Y2Sc2InN5 in C2/m, neutral Y vacancy, 30-atom cell by r2SCAN (remark: doubtful: the moment doesn't fit the electron count, so bands are partly filled on this k-mesh) => net magnetic moment of the simulation cell (spin only) 2.491 μ_B, maximum site-projected spin moment 0.264 μ_B
Co3RuSi4 in R3, no. 146, As substitutional on Si (next to 6 Co, 1 Ru and 6 Si), 1 in 16 by PBEsol => net magnetic moment of the simulation cell (spin only) 2.28 μ_B, maximum site-projected spin moment 0.202 μ_B
orthorhombic strontium fluoride, O substitutional on F (3-fold site), 1 in 16 by AM05 => net magnetic moment of the simulation cell (spin only) 1 μ_B, maximum site-projected spin moment 0.856 μ_B
In3GaAl2Sb6 in P3m1, no. 156, neutral missing In atom (site 1 of 3), 36-atom cell by r2SCAN (remark: doubtful: the moment doesn't fit the electron count, so bands are partly filled on this k-mesh) => net magnetic moment of the simulation cell (spin only) 0.556 μ_B, maximum site-projected spin moment 0.062 μ_B
GaAl7N8 in Cm, neutral Al vacancy (site 6 of 7), 32-atom cell by r2SCAN (remark: doubtful) => net magnetic moment of the simulation cell (spin only) 3 μ_B
ordered Ge0.5Si0.5O2 in Cmmm, no. 65, neutral missing Si atom, 24-atom cell by vdW-DF-cx (remark: doubtful: the moment doesn't fit the electron count, so bands are partly filled on this k-mesh) => net magnetic moment of the simulation cell (spin only) 3.668 μ_B, maximum site-projected spin moment 0.472 μ_B
ordered MoS0.5Te1.5 in P3m1, no. 156, Fe substitutional on Mo (next to 3 S and 3 Te), 12.5% Fe by rev-vdW-DF2 (remark: doubtful: the moment doesn't fit the electron count, so bands are partly filled on this k-mesh) => net magnetic moment of the simulation cell (spin only) 2.126 μ_B, maximum site-projected spin moment 1.982 μ_B
PbSn3O4, Sb substitutional on Pb in a sheet, 1 in 4 by revPBE+D3 (remark: doubtful: the moment doesn't fit the electron count, so bands are partly filled on this k-mesh) => net magnetic moment of the simulation cell (spin only) 0.500 μ_B, maximum site-projected spin moment 0.056 μ_B
MnAl2O4 spinel in Fd-3m, neutral Mn vacancy, 56-atom cell by r2SCAN (remark: doubtful: the moment doesn't fit the electron count, so bands are partly filled on this k-mesh) => net magnetic moment of the simulation cell (spin only) 5.129 μ_B, maximum site-projected spin moment 3.824 μ_B
tungsten trioxide in P-421m, no. 113, F substitutional on O (next to 1 W), 1 in 24 by r2SCAN (remark: doubtful) => net magnetic moment of the simulation cell (spin only) 0.333 μ_B, maximum site-projected spin moment 0.019 μ_B
Na2Sb4O11 in R-3c, no. 167, neutral missing Na atom, 34-atom cell by r2SCAN => net magnetic moment of the simulation cell (spin only) 1.007 μ_B, maximum site-projected spin moment 0.126 μ_B
Ga2AlN3 in Immm, no. 71, Ti substitutional on Ga, 1 in 10 by PBE (remark: doubtful: the moment doesn't fit the electron count, so bands are partly filled on this k-mesh) => net magnetic moment of the simulation cell (spin only) 0.682 μ_B, maximum site-projected spin moment 0.490 μ_B
SbPO4 in P21/m, Sn substituting for P, 1 in 4 by PBE+D3(BJ) (remark: doubtful) => net magnetic moment of the simulation cell (spin only) 0.113 μ_B, maximum site-projected spin moment 0.025 μ_B
silver plumbite in C2/c, no. 15, N substitutional on O, 25% N by AM05 (remark: doubtful: the moment doesn't fit the electron count, so bands are partly filled on this k-mesh) => net magnetic moment of the simulation cell (spin only) 0.550 μ_B, maximum site-projected spin moment 0.251 μ_B
ordered Sc0.4In0.4Al0.2N in R3m, no. 160, neutral missing In atom (site 2 of 2), 40-atom cell by PBEsol (remark: doubtful) => net magnetic moment of the simulation cell (spin only) 0.197 μ_B, maximum site-projected spin moment 0.024 μ_B
wulfenite (lead molybdate) in I41/a, no. 88, Ta substitutional on Mo, 1 in 4 by AM05 (remark: doubtful) => net magnetic moment of the simulation cell (spin only) 0.001 μ_B, maximum site-projected spin moment 0.000 μ_B
ordered Ga0.5Al0.5P0.5As0.5 in R3m, no. 160, Si substitutional on Ga, 1 in 7 by PBEsol (remark: doubtful) => net magnetic moment of the simulation cell (spin only) 0.321 μ_B, maximum site-projected spin moment 0.009 μ_B
ordered In0.75Al0.25N in P3m1, no. 156, neutral missing In atom (site 3 of 3), 32-atom cell by LDA (remark: doubtful: the moment doesn't fit the electron count, so bands are partly filled on this k-mesh) => net magnetic moment of the simulation cell (spin only) 2.86 μ_B, maximum site-projected spin moment 0.453 μ_B
InGa2Al3N6 in Pm, no. 6, neutral missing Al atom (site 2 of 3), 24-atom cell by LDA (remark: doubtful: the moment doesn't fit the electron count, so bands are partly filled on this k-mesh) => net magnetic moment of the simulation cell (spin only) 2.414 μ_B, maximum site-projected spin moment 0.239 μ_B
AgAuF4 in Fmmm, Pb substituting for Ag, 1 in 4 by r2SCAN => net magnetic moment of the simulation cell (spin only) 0.999 μ_B, maximum site-projected spin moment 0.166 μ_B
MoSi2-type FeAl2 in I4/mmm, neutral C interstitial, 27-atom cell by PBEsol (remark: doubtful: the moment doesn't fit the electron count, so bands are partly filled on this k-mesh) => net magnetic moment of the simulation cell (spin only) 1.494 μ_B, maximum site-projected spin moment 0.582 μ_B
layered LiCoO2 in R-3m, neutral Co vacancy, 28-atom cell by LDA+U => net magnetic moment of the simulation cell (spin only) 3 μ_B, maximum site-projected spin moment 0.342 μ_B
selenium in P3121, no. 152, neutral vacancy, 27-atom cell by PBE+D4 (remark: doubtful: the moment doesn't fit the electron count, so bands are partly filled on this k-mesh) => net magnetic moment of the simulation cell (spin only) 0.522 μ_B, maximum site-projected spin moment 0.085 μ_B
ordered Cd0.5Zn0.5Se in R3m, no. 160, Au substitutional on Cd, 1 in 7 by PBE (remark: doubtful: the moment doesn't fit the electron count, so bands are partly filled on this k-mesh) => net magnetic moment of the simulation cell (spin only) 0.723 μ_B, maximum site-projected spin moment 0.141 μ_B